Within optB88-vdW//rev-vdW-DF2, the reaction Ti(CH3)2Cp2* + H* → Ti(CH3)2(Cp)* + CpH* on Si-terminated C54-TiSi2(111) (remark: this method puts whole depositions too far uphill) is found to have a surface reaction energy ΔE, each adsorbate in its own cell of 0.16 eV.
An O atom (bonded to 2 Ga and 1 Zn; 2.32 Å from the defect) at an O vacancy holding one H (charge -1; as H on metal; the missing O was bonded to 3 In and 1 Ga; nearest metals In at 1.6 Å, In at 1.8 Å, In at 2.2 Å, Zn at 3.5 Å and Ga at 3.6 Å) in amorphous InGaZnO4 was studied in LAK on r2SCAN geometries (remark: such values missed their lab check; a learned potential made the glass; metals trap two of the electrons, and in HSE06 such forms are almost never as stable as charge +1), where its ¹⁷O C_Q equals 5.29 MHz.